At the transition-state theory on r2SCAN+rVV10 (no better than guessing on published processes) level, the initial uptake of bis(ethylcyclopentadienyl)ruthenium after the inhibitor pyridine (100 Pa; a layer with a one-molecule gap in each cell wherever it stays) on pristine TiN(100) compared to amorphous Si3N4 bearing NH2 (4.3 nm⁻²) and NH (4.3 nm⁻²) (precursor pressure at the surface 10 Pa) (remark: this method missed its lab check on sticking probabilities; first steps on ideal surfaces, not a film's selectivity; one patch of a glass that a learned potential made; the slab has a lower form; this approach missed its lab check on selectivity; uptake on Si3N4 is rough; uptake on TiN(100) may be too low) shows an orders of magnitude in uptake-rate ratio, TiN(100) over Si3N4, at 150 °C of -44.9, an orders of magnitude in uptake-rate ratio, TiN(100) over Si3N4, at 250 °C of -36.2 and an orders of magnitude in uptake-rate ratio, TiN(100) over Si3N4, at 350 °C of -30.3.